First-principles data

With r2SCAN+rVV10, we obtain for CuAlGeTe4 in I-4 (at 600 K) a lattice thermal conductivity along the a axis of 2.6 W/m·K, a lattice thermal conductivity along [010] of 2.6 W/m·K and a κ_lat (c axis) of 2.4 W/m·K.
With r2SCAN+U, we obtain for O3TiV in No. 148 (at a temperature of 600 K) a lattice thermal conductivity along the a axis of 6.8 W/m·K, a lattice thermal conductivity along [010] of 6.8 W/m·K and a κ_lat (c axis) of 7.7 W/m·K.
With r2SCAN, we obtain for MgO6Rh2Sn in No. 146 (at a temperature of 600 K) a lattice thermal conductivity along the a axis of 10 W/m·K, a lattice thermal conductivity along [010] of 10 W/m·K and a κ_lat (c axis) of 12 W/m·K.
With r2SCAN, we obtain for N7NaP4 in No. 15 (at a temperature of 300 K) a lattice thermal conductivity along the a axis of 13 W/m·K, a lattice thermal conductivity along [010] of 18 W/m·K and a κ_lat (c axis) of 30 W/m·K.
With r2SCAN, we obtain for calcium sulphite in No. 14 (at a temperature of 600 K) a lattice thermal conductivity along the a axis of 1.3 W/m·K, a lattice thermal conductivity along [010] of 2.1 W/m·K and a κ_lat (c axis) of 2.0 W/m·K.
Calculations on La2N7P3 in No. 15 (at a temperature of 600 K) with r2SCAN yield a lattice thermal conductivity along the a axis of 8.1 W/m·K, a lattice thermal conductivity along [010] of 6.9 W/m·K and a κ_lat (c axis) of 8.8 W/m·K.
With r2SCAN, we obtain for Sr2P2TeO9 in P-1 (at 300 K) a lattice thermal conductivity along the a axis of 1.3 W/m·K, a lattice thermal conductivity along [010] of 1.6 W/m·K and a κ_lat (c axis) of 1.4 W/m·K.
With r2SCAN, we obtain for zircon-type thorium(IV) silicate (at a temperature of 600 K) a lattice thermal conductivity (k_L) of 7.3 W/m·K, a κ_lat without phonon-isotope scattering of 7.4 W/m·K, a κ_lat (grain size 100 nm) of 5.1 W/m·K, a lattice contribution to the thermal diffusivity of 2.7 mm²/s, a heat capacity at constant volume (C_v) of 2.74 MJ/(m³ K) and an anharmonic phonon linewidth as a percentage of phonon frequency (weighted by heat capacity) of 2.0.
With r2SCAN, we obtain for PbB2O3F2 in P31m (at 600 K) a lattice thermal conductivity (k_L) of 4.5 W/m·K, a κ_lat without phonon-isotope scattering of 4.6 W/m·K, a κ_lat (grain size 100 nm) of 3.5 W/m·K, a lattice contribution to the thermal diffusivity of 1.3 mm²/s, a heat capacity at constant volume (C_v) of 3.35 MJ/(m³ K) and an anharmonic phonon linewidth as a percentage of phonon frequency (weighted by heat capacity) of 2.6.
Calculations on BaSi2-type barium digermanide (at a temperature of 300 K) with r2SCAN yield a lattice thermal conductivity (k_L) of 1.0 W/m·K, a κ_lat without phonon-isotope scattering of 1.1 W/m·K, a κ_lat (grain size 100 nm) of 0.82 W/m·K, a lattice contribution to the thermal diffusivity of 0.80 mm²/s, a heat capacity at constant volume (C_v) of 1.31 MJ/(m³ K) and an anharmonic phonon linewidth as a percentage of phonon frequency (weighted by heat capacity) of 2.0.
Calculations on Ca2Mo3O8 in P-1 (at 300 K) with r2SCAN+U yield a lattice thermal conductivity (k_L) of 7.5 W/m·K, a κ_lat without phonon-isotope scattering of 7.6 W/m·K, a κ_lat (grain size 100 nm) of 5.1 W/m·K, a lattice contribution to the thermal diffusivity of 3.1 mm²/s, a heat capacity at constant volume (C_v) of 2.39 MJ/(m³ K) and an anharmonic phonon linewidth as a percentage of phonon frequency (weighted by heat capacity) of 1.5.
Calculations on stannite BeCu2S4Sn (at a temperature of 300 K) with r2SCAN yield a lattice thermal conductivity along the a axis of 7.3 W/m·K, a lattice thermal conductivity along [010] of 7.3 W/m·K and a κ_lat (c axis) of 6.9 W/m·K.
Calculations on Mn3SnO8 in P63mc (at 600 K) with r2SCAN+U yield a lattice thermal conductivity (k_L) of 12 W/m·K, a κ_lat without phonon-isotope scattering of 12 W/m·K, a κ_lat (grain size 100 nm) of 6.8 W/m·K, a lattice contribution to the thermal diffusivity of 3.4 mm²/s, a heat capacity at constant volume (C_v) of 3.42 MJ/(m³ K) and an anharmonic phonon linewidth as a percentage of phonon frequency (weighted by heat capacity) of 1.3.
With r2SCAN, we obtain for SrPtSbO6 in P312 (at 600 K) (remark: metallic, and in good metals electrons carry most of the heat; the lattice part leaves out scattering by electrons, so may be too high) a lattice thermal conductivity along the a axis of 3.3 W/m·K, a lattice thermal conductivity along [010] of 3.3 W/m·K and a κ_lat (c axis) of 1.6 W/m·K.
With r2SCAN+U, we obtain for Sr8Fe2Ru2O13 in C2/m (at 300 K) a lattice thermal conductivity (k_L) of 3.9 W/m·K, a κ_lat without phonon-isotope scattering of 3.9 W/m·K, a κ_lat (grain size 100 nm) of 2.8 W/m·K, a lattice contribution to the thermal diffusivity of 1.6 mm²/s, a heat capacity at constant volume (C_v) of 2.38 MJ/(m³ K) and an anharmonic phonon linewidth as a percentage of phonon frequency (weighted by heat capacity) of 2.5.
With r2SCAN, we obtain for Ca2LuRuO6 in P21/c (at 300 K) a lattice thermal conductivity (k_L) of 4.0 W/m·K, a κ_lat without phonon-isotope scattering of 4.0 W/m·K, a κ_lat (grain size 100 nm) of 2.8 W/m·K, a lattice contribution to the thermal diffusivity of 1.5 mm²/s, a heat capacity at constant volume (C_v) of 2.66 MJ/(m³ K) and an anharmonic phonon linewidth as a percentage of phonon frequency (weighted by heat capacity) of 2.2.